bixbyite In2O3, substitutional sulfur on the oxygen site, M_tot = 1 μ_B at q = +1, M_tot = 0 μ_B at q = 0
functional: DD-r2SCAN
remark: one charge is never the lowest (negative U)
charge-state transition level (+1/0) referenced to the VBM: 1.44 eV
donor ionization energy (+1/0): 2.08 eV

same-side Se divacancy in free-standing single-layer 1T-HfSe2
functional: dielectric-dependent range-separated hybrid r2SCAN
remark: a shallow level, mostly set by the cell's size; depends on the cell's size; such values missed their lab check
charge-state transition level (+1/0) referenced to the VBM: 1.50 eV
donor ionization energy (+1/0): 0.56 eV
vacuum-referenced (+1/0) charge transition level: -5.00 eV

zinc-blende InSb in F-43m, interstitial Al
functional: HSE06 + a hydrogenic model with r2SCAN's band mass
remark: an unsure finite-size correction; a lower state may be missing; spin-orbit coupling matters here, and is left out; this method missed its lab check
charge-state transition level (+1/0) referenced to the VBM: 0.36 eV
donor ionization energy (+1/0): 0.00 eV

wurtzite CdS in P63mc, F on S's site
functional: r2SCAN+rVV10 with HSE06 band edges
remark: this method missed its lab check
charge-state transition level (+1/-1) referenced to the VBM: 2.03 eV
charge-state transition level (+1/-1) under the CBM: 0.20 eV

sinoite (Si2ON2), interstitial tungsten atom
functional: G₀W₀@r2SCAN + r2SCAN relaxation energies
remark: a lower state may be missing; spin-orbit coupling matters here, and is left out; less sure for a partly filled d or f shell; the host's gap may be too narrow; not converged with the cell's size; not checked against measurements
charge-state transition level (-1/-2) referenced to the VBM: 5.89 eV

monoclinic HfO2 in P21/c, substitutional technetium on the hafnium site, M_tot = 1 μ_B at q = -4, M_tot = 0 μ_B at q = -5
functional: hybrid DFT (HSE06)
remark: one charge is never the lowest (negative U)
charge-state transition level (-4/-5) referenced to the VBM: 5.09 eV
charge-state transition level (-4/-5) under the CBM: 0.63 eV

alpha-Si3N4 in P31c, Hf on Si's site, on the 6c site with 4 N neighbours at a mean 1.74 Å
functional: G₀W₀@r2SCAN + r2SCAN relaxation energies
remark: spin-orbit coupling matters here, and is left out; less sure for a partly filled d or f shell; an unsure finite-size correction; the carriers may be the host's own; a charge may not be stable; the host's gap may be too narrow; not converged with the cell's size; not checked against measurements
charge-state transition level (-2/-3) referenced to the VBM: 6.13 eV
charge-state transition level (-3/-4) referenced to the VBM: 6.16 eV

InGaZnO4 in P2/m, vacancy of In next to a vacancy of O, with its cations ordered, on the In site with 6 O neighbours at a mean 2.19 Å and the O site with 3 In + 1 Zn neighbours at a mean 2.12 Å, net spin 1 μB at charge +2 and 2 μB at charge +1, in a metastable form at charge +2
functional: hybrid DFT (HSE06)
remark: may be a broken-symmetry spin state; one charge is never the lowest (negative U); one charge would lose its carrier to a band
charge-state transition level (+2/+1) referenced to the VBM: -0.09 eV
charge-state transition level (+2/+1) under the CBM: 3.11 eV